Calculated properties

bare TiN(100), MoOF4 adsorbed on a full inhibitor layer of aniline (bound by aniline → C6H6N* + ½ H2; 4.5 per nm²), less one molecule per cell,, 1.78 nm² cell; transition-state theory on r2SCAN+rVV10 (remark: not checked against measurements; with estimated vibrations); E<sub>a</sub>(molecular desorption, 400 °C) in the Arrhenius rate law: 3.71 eV; log10 of the prefactor of molecular desorption in s⁻¹ at 400 °C: 18.4; log10 k<sub>des</sub> (k<sub>des</sub> in s⁻¹) for desorption of the intact molecule at 250 °C: -17.4; log10 k<sub>des</sub> (k<sub>des</sub> in s⁻¹) for desorption of the intact molecule at 400 °C: -9.4; log10 k<sub>des</sub> (k<sub>des</sub> in s⁻¹) for desorption of the intact molecule at 550 °C: -4.3
gas-phase dissociation GeMe3Et → GeMe2Et + CH3; B2GP-PLYP-D3(BJ)//ωB97X-D3(BJ) (remark: not checked against measurements); bond dissociation energy at 0 K: 3.39 eV
zinc-blende aluminum antimonide, Sb-site B, charge -2, no free-carrier scattering, 1e20 defects/cm³; HSE06 (partly with r2SCAN force constants) + T-matrix and Boltzmann transport (remark: the same calculation in r2SCAN missed its lab check on dopants that give free carriers); average mass-only phonon-defect scattering rate at 0.5 THz: 0.049 ns⁻¹; average mass-only phonon-defect scattering rate at 1 THz: 0.76 ns⁻¹; average mass-only phonon-defect scattering rate at 1.5 THz: 4.2 ns⁻¹; average mass-only phonon-defect scattering rate at 2 THz: 16 ns⁻¹; average mass-only phonon-defect scattering rate at 3 THz: 72 ns⁻¹
amorphous oxide with a metal composition of In:Ga:Zn = 1:2:1, In atom (bonded to 5 O; 3.50 Å from the defect) at interstitial H (charge -1; as H on metal; nearest metals Ga at 1.6 Å, Ga at 2.4 Å, Ga at 2.7 Å, Ga at 2.8 Å and Zn at 3.4 Å); r2SCAN (remark: not checked against measurements; a learned potential made the glass; usually not the lowest form at this charge; without the cell's charged background, about 0.2 eV higher per unit of positive charge; with the core hole its sign may differ); In 1s binding energy shift without final-state effects, relative to the In average in the defect-free film: 0.15 eV; initial-state In 1s core-level binding energy shift relative to the same atom in the defect-free structure: -0.13 eV
isolated neutral N–Sb diatomic system, lowest electronic state found, relative to the separate atoms; scalar-relativistic PBE0 (remark: not checked against measurements); energy relative to the separated atoms at R = 1.6 Å: -1.923 eV; energy relative to the separated atoms at R = 1.8 Å: -3.198 eV
α-cristobalite SiO<sub>2</sub>(101) with a surface F concentration of 4.9 × 10¹⁴ atoms/cm², etch step (*O)3SiF + Cl(g) → (*O)2SiClF + *O• (Cl• breaking the Si-O back bond, from the Si side), 1.63 nm² cell; transition-state theory on HSE06-D3(BJ)//r2SCAN+rVV10 (remark: this method missed its lab check on barriers; a lower path may exist; semilocal DFT tends to lower or remove radicals' barriers; without the halogen atom's spin-orbit coupling); log₁₀[r(1 Torr, 25 °C)/s⁻¹] for reaction from the gas phase (r per free site): -19.5; log₁₀[r(1 Torr, 250 °C)/s⁻¹] for reaction from the gas phase (r per free site): -9.2; log₁₀[r(1 Torr, 600 °C)/s⁻¹] for reaction from the gas phase (r per free site): -3.7
the gas-phase dissociation ZnMe(NMe2) → Zn(NMe2) + CH3; ωB97M-V//ωB97X-D3(BJ) (remark: not checked against measurements); bond dissociation energy at 0 K: 3.27 eV
corundum (aluminium oxide), N in an interstitial position, charge -3, no free-carrier scattering, averaged over directions; HSE06 (partly with r2SCAN force constants) + T-matrix and Boltzmann transport (remark: the same calculation in r2SCAN missed its lab check on dopants that give free carriers; the defect's scattering is probably a little low); defect concentration at which κ<sub>latt</sub>(300 K) is 10% below its defect-free value: 2.3e+19 cm⁻³; defect concentration at which κ<sub>latt</sub>(300 K) is 50% below its defect-free value: 4.1e+20 cm⁻³
CHOH* dissociation into CH* and OH* on the Al/Sc-terminated Al<sub>3</sub>Sc(111) surface; harmonic transition-state theory on rev-vdW-DF2 (remark: this method missed its lab check on barriers); log10 of the forward rate coefficient in s⁻¹ at 200 °C: 9.7; log10 of the forward rate coefficient in s⁻¹ at 300 °C: 10.4; log10 of the forward rate coefficient in s⁻¹ at 400 °C: 10.8; log10 of the backward rate constant in site⁻¹ s⁻¹ at 300 °C and unit coverages: -2.5
Li/1T-PtS<sub>2</sub> monolayer with one upper-face S monovacancy (one Li atom, no substrate), where it lands from above, in a periodic sheet of 47 atoms; HSE06+rVV10 on r2SCAN+rVV10 geometries; HOMO energy relative to the vacuum level on the atom's side: -5.59 eV; energy of the lowest unoccupied state referenced to the atom-side vacuum level: -4.52 eV
the reaction Ir(CH2CHCH2)2* → Ir(CH2CHCH2)(CH2CHCH)* + H* on Ir(211); harmonic transition-state theory on r2SCAN+rVV10//rev-vdW-DF2 (remark: the same calculation in rev-vdW-DF2 missed its lab check on barriers); log10 of the forward rate coefficient in s⁻¹ at 200 °C: 10.3; log10 of the forward rate coefficient in s⁻¹ at 300 °C: 10.8; log10 of the forward rate coefficient in s⁻¹ at 400 °C: 11.1; log10 of the backward rate constant in site⁻¹ s⁻¹ at 300 °C and unit coverages: 5.5
combined attack by HF(aq) and H<sub>3</sub>O⁺(aq) on the SiON model cluster Si(OSiH<sub>3</sub>)(NH<sub>2</sub>)<sub>2</sub>-NHSiH<sub>3</sub> with rupture of the Si–N bond, 3 further explicit waters, etchant at 1 mol/L, its parts already together, associative path; ωB97M-V/SMD//B3LYP-D4 (remark: this method missed its lab check); electronic energy of the post-reaction complex with respect to the separated reactants: -222.0 kJ/mol